DFT results

When a neutral B atom on Ga's site in clean GaP(110) (1.25 nm² cell) is calculated with r2SCAN+rVV10, the mean bond distance from B in the top atomic layer to neighbouring host atoms is 1.96 Å, the mean B–host bond length d_avg at a site in the second atomic layer is 2.05 Å, the bond length averaged over all bonds from a third-atomic-layer B atom to the host lattice is 2.06 Å, the mean host–B bond length, layer 4 is 2.06 Å and the average B–host bond length for B in the sixth atomic layer is 2.07 Å.